{"compound": "HgGa2Se2", "space_group": "R-3m, No. 166", "method": "r²SCAN", "conduction-band density of states effective mass [mₑ]": 0.15, "valence-band DOS effective mass [mₑ]": 1.04, "averaged hole mass from the r2SCAN meta-GGA [mₑ]": 0.38, "minimum interband spacing to the next-higher band over near-edge electron states [eV]": 1.34, "effective electron mass m_n* in the direction of lowest mass [mₑ]": 0.15, "electron effective mass in the heaviest direction [mₑ]": 0.16}
{"compound": "YMgAl", "space_group": "P-62m", "system": "elements: Mg and Y", "method": "r²SCAN", "lowest E_f(Mg_Y + Y_Mg) [eV]": 2.06}
{"compound": "Nd4Cu2O7", "space_group": "C2/m, No. 12", "method": "r²SCAN", "G [GPa]": 50, "Young modulus [GPa]": 133}
{"compound": "BaZnS2", "space_group": "Pnma, No. 62", "method": "r2SCAN+rVV10", "volume per atom [Å^3/atom]": 24}
{"compound": "Y6GaSe5", "space_group": "C2/m", "system": "neutral Ga vacancy", "method": "r2SCAN+rVV10", "change in net magnetic moment per vacancy [Bohr magnetons]": 0.00}
{"compound": "Ca2Pd6Sb", "space_group": "R-3m, No. 166", "method": "r²SCAN", "D_calc [g/cm3]": 8.12, "energy above the convex hull of competing phases [meV per atom]": 59, "cohesive energy per atom [eV/atom]": 4.08, "electronic DOS g(E_F) [per eV per atom]": 0.48}
{"compound": "BePt7(SO4)8", "space_group": "P-1, No. 2", "system": "(110) facet", "method": "r²SCAN", "remark": "may be polar", "surface formation energy [J m⁻²]": 0.5}
{"compound": "Ti6GaSb", "space_group": "Pm-3, No. 200", "method": "r²SCAN", "computed band gap [eV]": 0.0}
{"compound": "Y3Rh2In3", "space_group": "P-62m, No. 189", "method": "r²SCAN", "net spin moment [μ_B/atom]": 0.0}
{"compound": "Ba16Hf3Ti12GeO48", "space_group": "I4mm, No. 107", "method": "HSE", "volume per atom [Å^3/atom]": 13}
{"compound": "AuAl31", "space_group": "Pm-3m, No. 221", "method": "r²SCAN", "net spin moment [μ_B/atom]": 0.0}
{"compound": "potassium hexacyanoplatinate(IV) (K2Pt(CN)6)", "space_group": "P-31m, No. 162", "method": "r2SCAN+rVV10", "G [GPa]": 4, "Young modulus [GPa]": 10}
{"compound": "La3ZnO", "space_group": "Cmcm, No. 63", "method": "r2SCAN+rVV10", "D_calc [g/cm3]": 6.69, "energy above the convex hull of competing phases [meV per atom]": 37, "cohesive energy per atom [eV/atom]": 4.80, "electronic DOS g(E_F) [per eV per atom]": 0.66}
{"compound": "Cu16Mg8PtGe7Te32", "space_group": "I-42m", "method": "r2SCAN+rVV10", "computed band gap [eV]": 0.0}
{"compound": "BiSc6Se4", "space_group": "Cmcm, No. 63", "method": "r²SCAN", "net spin moment [μ_B/atom]": 0.0}
{"compound": "ZrGaGe", "space_group": "Cmcm, No. 63", "method": "r²SCAN", "bulk elastic modulus [GPa]": 112}
{"compound": "AgCuIn2Sn2S8", "space_group": "C2221, No. 20", "method": "r2SCAN+rVV10", "volume per atom [Å^3/atom]": 21}
{"compound": "Co4Cd", "space_group": "I4/m", "system": "(121) surface", "method": "r²SCAN", "remark": "on (121), next to Co", "H2O dissociation barrier relative to the adsorbed molecule at the r2SCAN level [eV]": 0.65, "energy barrier for dissociating gaseous H2O on the surface (r²SCAN) [eV]": 0.13, "H2O dissociated-state energy with the fragments next to each other (r2SCAN meta-GGA) [eV]": -0.98, "DFT-r2SCAN transition-state energy for bond cleavage in H2O [eV]": 0.125}
{"compound": "Mg5AgGa2", "space_group": "I4/mcm, No. 140", "method": "r²SCAN", "bulk elastic modulus [GPa]": 53}
{"compound": "AlSb2Te2Cl4", "space_group": "P-1, No. 2", "method": "r2SCAN+rVV10", "G [GPa]": 6, "Young modulus [GPa]": 16}
{"compound": "Bi15ScO24", "space_group": "Pm", "method": "G0W0 with spin-orbit coupling", "computed band gap [eV]": 2.7}
{"compound": "Sc5Se7", "space_group": "C2/m, No. 12", "method": "r²SCAN", "D_calc [g/cm3]": 4.84, "energy above the convex hull of competing phases [meV per atom]": 67, "cohesive energy per atom [eV/atom]": 5.05, "electronic DOS g(E_F) [per eV per atom]": 0.23}
{"compound": "MgHfBr6", "space_group": "P-31c", "method": "r2SCAN+rVV10", "net spin moment [μ_B/atom]": 0.0}
{"compound": "MgSiSb2", "space_group": "I-42d, No. 122", "method": "r²SCAN", "D_calc [g/cm3]": 4.07, "energy above the convex hull of competing phases [meV per atom]": 96, "cohesive energy per atom [eV/atom]": 2.98}